Computed values

Calculations on V migration by the vacancy mechanism in IrAl (space group Pm-3m) (on Al's site, paired with a vacancy of Al) with RPBE on r²SCAN geometries (remark: not checked against measurements) yield a solute–vacancy binding energy (positive = attractive) of -0.01 eV.

With rev-vdW-DF2, we obtain for the band of the antisymmetric Si-O stretch of O bonded to two Si and Y (one mode per cell) at the reacting site after the step Y-O-H* + HfCl4 → Y-O-HfCl3* + HCl (earlier: YCp3 binds at O-H and loses Cp as CpH, then H2O replaces the grafted group's Cp with OH, releasing CpH (twice)) on SiO2(101) (α-cristobalite, 4.9 single silanols/nm²) (supercell cross-section 1.6 nm²) (remark: such values missed their lab check in r2SCAN+rVV10; one OH had gained or lost an atom beforehand, which the equation doesn't show; the product may have lower forms) a band position (harmonic approximation) of 1007 cm^-1.

With r²SCAN with semicore states, we obtain for an O atom (bonded to 3 In and 1 Zn at 1.90 to 2.37 Å) in amorphous multicomponent oxide with In, Ga and Zn cations in a mole ratio of 10:1:1 (melt-quench model no. 6, without defects) (remark: such values missed their lab check; a learned potential made the glass) an oxygen-17 quadrupolar coupling C_Q of -2.10 MHz.

Calculations on vacancy-assisted cobalt migration in C1 Zr1 (space group Fm-3m) (replacing carbon, with a carbon-site vacancy as its partner) with RPBE on r²SCAN geometries (remark: not checked against measurements; activation energies built on it missed their lab check) yield a barrier to long-range 3D migration of 1.92 eV and an energy of the highest solute–vacancy exchange transition state above the lowest-energy solute–vacancy pair of 0.44 eV.

With r²SCAN+rVV10, we obtain for one triplet O2 molecule in amorphous SiOₓ with x = 1.75 (modelled as Si40O70) (at one cell's lowest site, centred 3.19 Å from the nearest atom of the undisturbed glass, closest contact O to O 3.10 Å) (remark: not checked against measurements; the glass is a bond-switching model; the search can miss sites where the gas takes an electron or reacts) an insertion energy (from the gas phase, negative when bound) of -0.35 eV and a zero-point correction to the dissolution energy of 0.02 eV.

With DFT-r2SCAN, we obtain for a vacancy of Zn next to interstitial H in ZnTe (space group F-43m) (in its lowest form at each charge) (remark: not checked against measurements) a relaxation volume at charge -1, Fermi level at the top of the valence band of -7.8 Å^3, a relaxation volume in charge state -1 with the Fermi level at the conduction band minimum of -24.0 Å^3, a change in formation energy per unit tensile biaxial strain in the (001) plane for charge state -1 with the Fermi level at the valence band maximum of 22 meV/%, a rate of change of the formation energy with uniaxial-stress tensile strain along [110], q = -1, Fermi energy at the valence band edge, lowest value over orientations of 5 meV/% and a max. dE_f/dε over orientations (uniaxial stress ∥ [110], tensile ε > 0, q = -1, EF = E_VBM) of 17 meV/%.

With HSE06 on r²SCAN geometries, we obtain for an In atom (bonded to 6 O; to 5 O without the defect; 2.59 Å from the defect) at interstitial H (charge -1; as a hydroxyl; nearest metals Ga at 2.4 Å, In at 2.6 Å, Ga at 2.8 Å, In at 3.0 Å and In at 3.1 Å) in amorphous In-Ga oxide (In:Ga = 2:1) (remark: such values missed their lab check, which had only other elements; a learned potential made the glass; metals trap two of the electrons, and in HSE06 such forms are almost never as stable as charge +1; the sign means little, as η is near 1) a ¹¹⁵In quadrupolar coupling constant C_Q of 179 MHz.

With r²SCAN on HSE06 geometries, we obtain for a N(O)-Al(Zr) pair in monoclinic ZrO2 (charge +1, spin 1/2, on the O site with 3 Zr at a mean 2.09 Å, about C1 symmetry, nucleus: N with 1 O at 1.39 Å, 1 Al at 1.93 Å and 1 Zr at 2.24 Å, part of the defect and with the most spin) (remark: this charge is never the stable one; in a test radical the isotropic part was over 25% off the all-electron value) an isotropic part of the nitrogen-14 hyperfine tensor of 56.9 MHz and an axial part b of the ¹⁴N hyperfine interaction (A∥ = a_iso + 2b) of 41.6 MHz.

With DFT-HSE06, we obtain for germanium interstitial migration in cubic BAs (path: the lowest for long-range travel, charge 0) (remark: not checked against measurements) a lowest principal value of the migration dipole tensor, P_saddle − ⟨P_ground⟩ with the ground state averaged over its orientations (positive when it dilates the lattice) of -12.1 eV, an intermediate principal value of the saddle-point elastic dipole tensor relative to the orientation-averaged ground state (positive = expansive) of -6.4 eV and a largest eigenvalue of ΔPij = Pij(saddle) − ⟨Pij(ground state)⟩ averaged over orientations (positive for lattice expansion) of 10.4 eV.

With DFT-r2SCAN, we obtain for a V(O)-F(O) pair in zircon-type HfSiO4 (charge +3, C1 symmetry, atom: the defect's F, with 2 Hf and 2 O as neighbours) a highest single-atom vibrational wavenumber with all other atoms frozen of 447 cm^-1, a middle principal Einstein frequency of the atom with the rest of the lattice held fixed of 349 cm^-1 and a lowest principal Einstein frequency of the atom with the rest of the lattice held fixed of 200 cm^-1.

Calculations on a surface Pt atom (bonded to 9 Pt, and to N of the adsorbate; level with the adsorbate-free surface's top heavy atom; one of 3 alike) beside the adsorbed product of the step N2H4 → NHNH2* + H* (N2H4 dissociates at a bond to H) on bare Pt(111) surface (surface concentration Γ = 0.94 nm⁻²) with PBEsol ΔSCF on r²SCAN+rVV10 geometries (remark: the program warned about the relaxation's electronic state; the product may have lower forms) yield a BE(Pt 4f7/2) relative to the Fermi edge with single-line experimental calibration of 71.30 eV and a XPS chemical shift of Pt 4f7/2 from the substrate component of 0.24 eV.

With ωB97M-V/C-PCM//B3LYP-D4, we obtain for F⁻-mediated splitting of Si(OH)2F-OSi(OH)3 (SiO2 model cluster) at its Si–O bond under aqueous conditions (4 additional explicit water molecules, 1 M etchant, associative mechanism) (remark: this method missed its lab check; the change with temperature is unreliable) a common logarithm of the transition-state theory (TST) rate per bond per second in 1 molar etchant at 80 °C of 3.9.

With ωB97M-V//r²SCAN+rVV10, we obtain for the reaction H2S(g) → SH* + H* (dissociative adsorption) at two atoms of one trimer (bare As and bare As) on clean GaAs(111)B-(2×2) surface (periodic surface cell, 1.66 nm²) (remark: r2SCAN+rVV10 missed its lab check on barriers) a barrier height referenced to the adsorbed state of 2.10 eV, a relative energy of the transition state (zero = separated reactants) of 1.87 eV and an energetic span δE, max(Ej − Ei) with state j after state i of 2.10 eV.

With HISS, we obtain for C on O's site with added H near the interface of amorphous Al2O3 on bixbyite In2O3(001) (0.4 Å into the amorphous Al2O3 from interface 1) (remark: one site in one model; the passivant doesn't stay bonded at the defect; a nearby site is lower; a lower state of another sort isn't counted; includes a wider rearrangement of the stack; an unsure charge correction; its depth differs with its charge; the same calculation in HSE06 missed its lab check) an ε(+7/+5) relative to the valence band maximum of bixbyite In2O3 of 1.80 eV.

With binary-encounter-Bethe (BEB) theory on G0W0 levels//ωB97X-D3(BJ), we obtain for gaseous NiH (name: nickel monohydride) (remark: not checked against measurements) a maximum total electron-impact ionization cross section of 4.76 Å² and an electron energy at the peak of the ionisation cross section of 108 eV.

Calculations on gaseous SF2Cl (name: chlorodifluorosulfur) with binary-encounter-Bethe (BEB) theory on G0W0 levels//ωB97X-D3(BJ) (remark: this method missed its lab check) yield a maximum total electron-impact ionization cross section of 8.76 Å².

Calculations on an O atom (bonded to 2 Ga and 1 Zn; 2.99 Å from the defect) at an O vacancy holding two H (charge 0; as two H on metals; the missing O was bonded to 1 In, 1 Ga and 1 Zn; nearest metals Ga at 1.7 Å, Zn at 2.0 Å, In at 2.6 Å, Zn at 3.0 Å and In at 3.6 Å) in low-density amorphous InGaZnO4 (5.24 g/cm³) with DFT-r2SCAN (remark: such values missed their lab check; a learned potential made the glass; includes a lasting rearrangement of the glass) yield an oxygen-17 quadrupolar coupling C_Q of 5.02 MHz and a ηQ of 0.48.

Calculations on the etch step (*Ge)2(*GeH)Ge(OCH3) + H2O(g) → (*Ge)2Ge(OCH3)(OH) + *GeH2 (H2O breaking the Ge-Ge dimer bond) on Ge(100)-(2×1), with one H on each dimer atom (1.28 nm² cell) with r²SCAN+rVV10 yield a zero-point energy term ΔZPE in the reaction barrier from the adsorbed state of -0.03 eV, a zero-point correction to the barrier measured from the separated reactants of 0.04 eV, a ZPE(adsorbed reactant state) − ZPE(separated reactants) of 0.07 eV and a change in zero-point energy from the separated reactants to the product of -0.01 eV.

With DFT-r2SCAN, we obtain for the Mn-O pair (Mn on Ru's site and interstitial O) in Ru (space group P6_3/mmc) (supercell of 96 sites, pair distance 2.81 Å, 3 shared host neighbours, O with 4 neighbouring Ru) (remark: the functionals find different magnetic states) an atomic magnetic moment of manganese of 3.27 Bohr magnetons and an atomic magnetic moment of oxygen of 0.00 Bohr magnetons.

Calculations on a Sn(In)-P(In) pair in cubic InP (space group F-43m) (charge +1, Cs symmetry, local vibrational mode: the 5th highest of 11, mostly of atoms other than the defect's P, in a phonon gap) with DFT-r2SCAN (remark: its lab check passed, but had no case like this) yield a harmonic wavenumber ν̃ of 278 cm^-1.

Calculations on Al(N(CH3)2) adsorbed on Al/Co-terminated CoAl(110) precovered with 14.3 Al per nm² (cell cross-section 0.91 nm^2) with r²SCAN+rVV10//rev-vdW-DF2 (remark: the same calculation in rev-vdW-DF2 missed its lab check on clean surfaces; the slab's lower magnetic state isn't used) yield an E_f (vs. Al(s), CH4(g), NH3(g), H2(g)) of 0.81 eV and a weakening of adsorption relative to the clean surface (positive if weaker) of 0.69 eV.

Calculations on a Cl atom (bonded to Ta; Cl-Ta 2.25 Å) of intact adsorbed TaCl5 on p(2×2) asymmetric-dimer phase of clean Si0.5Ge0.5(100) (surface concentration Γ = 0.82 nm⁻²) with PBEsol ΔSCF on r²SCAN+rVV10 geometries (remark: its lab check passed, but had no case like this; one random arrangement of the alloy; partly dissociated, with a bond stretched by over 18%; less sure, as electrons probably drifted into a level that the hole pulls down) yield an EB(Cl 2p3/2) (adsorbate-free surface E_vac = 0, calibrated to one experimental line) of 204.59 eV.

With DFT-HSE06, we obtain for a P(Si)-P(C) pair in 4H-SiC (space group P6_3mc) (4H polytype, charge +1, spin 1/2, on the hexagonal site of C and the quasi-cubic site of Si, about Cs symmetry, nucleus: P with 3 C at 1.79 to 1.80 Å and 1 P at 2.20 Å, part of the defect and with the most spin) (remark: this charge is never the stable one; the isotropic part lacks core polarization) a ³¹P Fermi contact hyperfine constant of 115 MHz and an axial hyperfine parameter b of phosphorus-31 (with A∥ = a + 2b) of 89.9 MHz.

With DFT-r2SCAN, we obtain for interstitial H near the SiO2/GaN(1-100) interface (depth of 2.1 Å in amorphous SiO2 from interface 1, 1 O neighbor(s) in charge state +1, 1 Ga neighbor(s) in charge state -1) (remark: one site in one model; one charge is only metastable; its depth differs with its charge; the same calculation in HSE06 missed its lab check) an Et − Ev (+1/-1), GaN of 2.82 eV.

With PBEsol on r²SCAN geometries, we obtain for the recoil ejection of Al from the surface of aluminum (111) (clean starting surface, added oxygen coverage 3.6 nm⁻²) (Al given momentum along the outward surface normal, 6 Al-Al and 2 Al-O bonds to the rest of the surface, Δz = 0.61 Å below the highest atom, 0.83 nm² cell, 0 K) (remark: the same calculation in r2SCAN missed its lab check on differences between elements' cohesive energies) a vertical dissociation energy for removing a neutral aluminum atom at fixed geometry of 6.26 eV.

Calculations on an O atom (neighbours Ga at 1.87 Å (which has 4 O), Zn at 1.90 Å (3 O), In at 2.25 Å (6 O); 3.27 Å from the defect) at an O vacancy holding one H (charge 0; as H on metal; the missing O was bonded to 1 In, 1 Ga and 2 Zn; nearest metals In at 1.6 Å, Zn at 2.3 Å, Zn at 2.4 Å, Ga at 2.4 Å and Ga at 3.5 Å) in amorphous In-Ga-Zn oxide (In:Ga:Zn = 1:1:2) with HSE06 on r²SCAN geometries (remark: not checked against measurements; a learned potential made the glass; this form is never the stable one in HSE06) yield a ¹⁷O isotropic hyperfine coupling constant of -25.7 MHz, a smallest-magnitude principal value of the ¹⁷O hyperfine tensor of -14.2 MHz, a ¹⁷O HFC tensor principal value of intermediate magnitude of -14.3 MHz and an oxygen-17 principal hyperfine parameter A of largest magnitude of -48.5 MHz.

With r²SCAN + transition-state theory with a kT/h prefactor, we obtain for a non-defective Al–O bond near the interface of amorphous Al2O3 on the β-Ga2O3(-201) surface (1.1 Å into the amorphous Al2O3 from interface 2, total charge 0, reaction: Al-O + H2 → Al-H + H-O) (remark: one path at one site in one model; not checked against measurements) a decadic logarithm of the forward rate constant in 1/s, corrected for zero-point energy, at 125 °C of -1.9 and a decadic logarithm of the forward rate constant in 1/s, corrected for zero-point energy, at 400 °C of 4.4.

With r²SCAN+rVV10, we obtain for SrTiO3 (perovskite, 8 f.u. cell, 2 Ca in place of Sr, 2 Zr in place of Ti) (single stress-free SQS cell, P1) (remark: not checked against measurements) an average Zr bond length of 2.070 Å, a d_min of Zr bonds of 2.020 Å, an effective coordination number (ECoN) of Zr of 6, a max. Zr displacement from ideal site of 0.06 Å and a max. O displacement from ideal site of 0.58 Å.

Calculations on Be on Ga's site next to Fe on Ga's site in beta-Ga2O3 (space group C2/m) (charge 0, at a 6-fold site of Ga and a 4-fold site of Ga, C1 symmetry, local vibrational mode: the highest of 2) with HSE06 at r²SCAN's lattice (remark: its lab check passed, but had no case like this) yield a harmonic wavenumber ν̃ of 918 cm^-1.

Calculations on a surface W atom (bonded to 10 W, and to Si of the adsorbate; level with the adsorbate-free surface's top heavy atom) beside the adsorbed product of the step SiH3* → SiH2* + H* (earlier: SiH4 dissociates at its bond to H) on bare W(110) surface (surface concentration Γ = 0.88 nm⁻²) with PBEsol ΔSCF on r²SCAN+rVV10 geometries (remark: its lab check passed, but had no case like this; the product may have lower forms) yield a BE(W 4f7/2) relative to the Fermi edge with single-line experimental calibration of 31.24 eV and a XPS chemical shift of W 4f7/2 from the substrate component of -0.15 eV.

Calculations on a Zn vacancy near the buried interface between amorphous HfO2 (top) and amorphous InGaZn4O7 (bottom) (z = 2.2 Å into amorphous InGaZn4O7, with z = 0 at interface 1) with DFT-r2SCAN (remark: one site in one model; a metastable level in HSE06; the glass itself may hold the carrier; the defect moves or rebonds away from this site; includes a wider rearrangement of the stack; a lower state of another sort isn't counted; the same calculation in HSE06 missed its lab check) yield a thermodynamic transition level ε(+1/0) relative to the valence band maximum of amorphous InGaZn4O7 of 0.54 eV.

With RPBE//rev-vdW-DF2, we obtain for the reaction Al(CH3CH(CH2)CH3)3* → Al(CH3CH(CH2)CH3)2* + CH3CH(CH2)CH3* on Al-terminated RuAl(100) precovered with 1.9 Me-amd per nm² (1.61 nm² cell, Me-amd: N,N'-dimethylacetamidinate) (remark: the barrier may be far too high, as the path may not begin at the reactant's lowest pose; the saddle has no imaginary mode on a rigid slab; any barrier to entering the layer is left out) a transition-state energy relative to the gas-phase reactant of 2.13 eV.